{"formula": "MgCp2 adsorbed on Si(100)-(2×1), with one Cl on each dimer atom", "case": "0.85 intact molecules per nm²", "xc": "r²SCAN+rVV10", "shortest nonbonded Mg···Cl distance between adsorbate Mg and surface Cl [angstrom]": 4.02}